Simulation summary

crystal & space group & system & functional & remark & result \\
\hline
Ca2ScAg3 & P4/mmm & neutral Ag vacancy (13-fold site), 24-atom cell & HISS & - & density of states within about 0.4 eV of the Fermi level 0.605 states/eV per atom \\
MoCoSi (molybdenum cobalt silicide) & F-43m & substitutional aluminum impurity at the cobalt site, sublattice concentration 1/8 & GGA-PBEsol & doubtful: the average over energy may be far from the value at the Fermi level itself, and can even change the other way & density of states within about 0.4 eV of the Fermi level 0.976 states/eV per atom \\
MgRu2Ge2 (magnesium ruthenium germanide) & P4/mbm & neutral magnesium-on-germanium antisite defect, 30-site supercell & r²SCAN & - & density of states within about 0.4 eV of the Fermi level 0.380 states/eV per atom \\
Sr2Pt3ZnGe4 (strontium platinum zinc germanide) & C222 & - & BEEF-vdW & - & density of states within about 0.4 eV of the Fermi level 0.425 states/eV per atom \\
Zr3NbSi4C8 & Pm & substitutional phosphorus impurity at the carbon site (site 1 of 8), sublattice concentration 1/16 & r2SCAN+D3(BJ)-ATM+SOC & - & density of states within about 0.4 eV of the Fermi level 0.259 states/eV per atom \\
Y-Co-In compound YCoIn5 & P4/mmm & neutral cobalt vacancy, 28-site supercell & HSE & - & density of states within about 0.4 eV of the Fermi level 0.341 states/eV per atom \\
Fe5GaP (iron gallium phosphide) & P4/mmm & neutral gallium-on-phosphorus antisite defect, 28-site supercell & GGA-PBEsol & - & density of states within about 0.4 eV of the Fermi level 0.788 states/eV per atom; spin polarisation near the Fermi level -55.00 %; net spin moment of the cell 41.28 μB; largest spin moment on one atom 2.327 μB \\
Hf3Zr3PdSb2 (hafnium zirconium palladium antimonide) & P31m & neutral hafnium vacancy, 27-site supercell & OFR2 & - & density of states within about 0.4 eV of the Fermi level 0.776 states/eV per atom \\
Hf-Cu compound Hf3Cu & P4/mmm & - & BEEF-vdW & - & density of states within about 0.4 eV of the Fermi level 0.923 states/eV per atom \\
Mg-Ti-Pd-In compound MgTiPdIn & P4mm & neutral indium vacancy, 32-site supercell & r²SCAN & - & density of states within about 0.4 eV of the Fermi level 0.778 states/eV per atom \\
Ni2AuAg3Pd6In3 & Cm & - & GGA-PBEsol & doubtful & density of states within about 0.4 eV of the Fermi level 0.898 states/eV per atom; spin polarisation near the Fermi level -36.00 %; largest spin moment on one atom 0.670 μB; energy of mixing from AuAgPd2In and NiAgPd2In in the R3m structure 8.129 meV/atom \\
Mg-Zn-Sn compound Mg3Zn2Sn & P4/mmm & - & HSE & doubtful & density of states within about 0.4 eV of the Fermi level 0.276 states/eV per atom \\
CaNi2RuO6 & R3 & neutral Ni vacancy (site 2 of 2), 40-atom cell & r²SCAN & - & density of states within about 0.4 eV of the Fermi level 0.154 states/eV per atom; spin polarisation near the Fermi level 60.20 %; net spin moment of the cell 20 μB; largest spin moment on one atom 1.663 μB \\
Ni-In compound Ni2In3 & P-3m1 & substitutional tantalum impurity at the indium site (6-fold site), sublattice concentration 1/18 & r²SCAN & - & density of states within about 0.4 eV of the Fermi level 0.362 states/eV per atom \\
SrLa5Ag6 & Cmmm & - & HSE12s & - & density of states within about 0.4 eV of the Fermi level 0.789 states/eV per atom \\
TaNb4Mo5 & P4/mmm & neutral Ta-on-Mo antisite (site 3 of 3), 40-atom cell & BEEF-vdW & - & density of states within about 0.4 eV of the Fermi level 0.775 states/eV per atom \\
Zr2Al2Si2C5 & R-3m & - & MS-PBEl & - & density of states within about 0.4 eV of the Fermi level 0.127 states/eV per atom \\
Hf2ZrS4Te2 & P-3m1 & - & HSE06+D3(BJ) & - & density of states within about 0.4 eV of the Fermi level 0.144 states/eV per atom \\
Nb-Pt-Rh compound Nb2PtRh5 & P4/mmm & far configuration & HSE & doubtful: the average over energy may be far from the value at the Fermi level itself, and can even change the other way & density of states within about 0.4 eV of the Fermi level 0.447 states/eV per atom \\
Sc3Ir3Ge2Si & P31m & neutral iridium vacancy, 27-site supercell & HSE & - & density of states within about 0.4 eV of the Fermi level 0.302 states/eV per atom \\
Ni-Ag-Al compound NiAgAl3 & P3m1 & neutral silver-on-nickel antisite defect, 45-site supercell & DFT-LDA & - & density of states within about 0.4 eV of the Fermi level 0.230 states/eV per atom \\
Ti-Zn-Al compound Ti2Zn3Al3 & Pmmm & - & r²SCAN & doubtful: the average over energy may be far from the value at the Fermi level itself, and can even change the other way & density of states within about 0.4 eV of the Fermi level 0.336 states/eV per atom \\
Cu3SbS4 & Pmn21 & substitutional indium impurity at the copper site (site 2 of 2), sublattice concentration 1/12 & DFT-LDA & doubtful: the average over energy may be far from the value at the Fermi level itself, and can even change the other way & density of states within about 0.4 eV of the Fermi level 0.312 states/eV per atom \\
RuN2 & Pnnm & C substituting for N, 25% C & GGA-PBEsol & - & density of states within about 0.4 eV of the Fermi level 0.409 states/eV per atom \\
HfZr3Sn2N2 & P3m1 & - & r2SCAN+SOC & doubtful & density of states within about 0.4 eV of the Fermi level 0.458 states/eV per atom \\
Ru-Rh-Co-Al compound Ru2RhCo3Al6 & P1 & substitutional manganese impurity at the cobalt site (site 1 of 3), sublattice concentration 1/9 & r2SCAN+rVV10 & doubtful: the cells may be in different spin or electronic states, so their differences needn't come from the stated change & density of states within about 0.4 eV of the Fermi level 0.298 states/eV per atom \\
Nb-Pd-Au compound NbPd14Au & P4/mmm & neutral palladium vacancy (site 2 of 5), 32-site supercell & GGA-PBEsol & - & density of states within about 0.4 eV of the Fermi level 1.125 states/eV per atom \\
Ge3Si5C6 & P1 & - & GGA-PBEsol & - & density of states within about 0.4 eV of the Fermi level 0.119 states/eV per atom \\
A15 Nb3Ir & - & substitutional tantalum impurity at the niobium site, sublattice concentration 1/24 & GGA-PBEsol & - & density of states within about 0.4 eV of the Fermi level 0.755 states/eV per atom \\
AuBi2Sb (gold bismuth antimonide) & R-3m & - & DFT-LDA & - & density of states within about 0.4 eV of the Fermi level 0.472 states/eV per atom \\
SbTe5 & P2/m & substitutional phosphorus impurity at the antimony site, sublattice concentration 1/4 & DFT-LDA & doubtful: the cells may differ in a second way, such as a distortion that only some of them made, so their differences needn't come from the stated change & density of states within about 0.4 eV of the Fermi level 0.390 states/eV per atom \\
Pd-Au-Sn compound Pd9AuSn2 & P4/mmm & neutral tin vacancy, 24-site supercell & WC & - & density of states within about 0.4 eV of the Fermi level 0.936 states/eV per atom \\